{"formula": "NO adsorbed on GaN(0001) with NH2 on 3/4 of the top Ga atoms and NH3 on the remaining 1/4", "case": "coverage 0.95 per nm², intact", "xc": "rev-vdW-DF2//r2SCAN+rVV10", "remark": "not checked against measurements; the slab has an unscreened polarization field", "adsorption energy E_ads (negative = exothermic) [eV]": -0.20}
{"formula": "a-InGaZnO (In:Ga:Zn = 4:1:1)", "case": "In atom (neighbours O at 2.10, 2.12, 2.15 and 2.23 Å; H at 1.84 Å; nearest metal In at 3.17 Å; 1.84 Å from the defect) at an O vacancy holding two H (charge 0; as two H on metals; the missing O was bonded to 3 In and 1 Zn; nearest metals In at 2.2 Å, Zn at 2.2 Å, In at 2.3 Å, In at 2.5 Å and Ga at 3.2 Å)", "xc": "HSE06 ΔSCF on r2SCAN geometries", "remark": "not checked against measurements; a learned potential made the glass", "In 3d BE shift vs. mean In BE of the defect-free film [eV]": 0.18}
{"formula": "interstitial H in amorphous In-W-Zn oxide (In:W:Zn = 3:1:2)", "case": "155-atom sample no. 6", "xc": "HSE06 + transition-state theory with r2SCAN prefactors", "remark": "a learned potential made the glass; the activation energy is too high, to judge by measurements on In-Ga-Zn oxides", "base-10 logarithm of the defect diffusivity in cm²/s at 100 °C, Fermi energy at the conduction band edge, with trapping at charge -1": -24.9, "base-10 logarithm of the defect diffusivity in cm²/s at 200 °C, Fermi energy at the conduction band edge, with trapping at charge -1": -19.7, "base-10 logarithm of the defect diffusivity in cm²/s at 300 °C, Fermi energy at the conduction band edge, with trapping at charge -1": -16.4, "base-10 logarithm of the defect diffusivity in cm²/s at 400 °C, Fermi energy at the conduction band edge, with trapping at charge -1": -14.0}
{"formula": "slab model of the antipolar orthorhombic Pbca HfO2 (210) surface (free-standing, 8 cation layers)", "case": "indexed on a 10.0 × 5.2 × 5.0 Å cell, with 3 H2O taken up on each face per 73 Å² cell", "xc": "PBEsol on r2SCAN+rVV10 geometries", "remark": "the same calculation in r2SCAN+rVV10 missed its lab check", "surface energy γ (mean of both faces, relative to the crystal and free H2O at 0 K) [J m-2]": 0.47, "average adsorption energy E_ads per H2O molecule, referenced to the clean slab (negative if favourable) [eV]": -1.798}